DFT results

a shorted capacitor of polar (Pca21) HfO2 (001) between B-ended ZrB2(0001) electrodes, 8 cation planes thick, AlB2-type ZrB2 strained to fit the film, abrupt single-domain model, polarization counted from cubic fluorite by HSE06 band edges on the r2SCAN+rVV10 line-up (remark: this method missed its lab check) => p-type Schottky barrier with polarisation pointing towards the interface 2.36 eV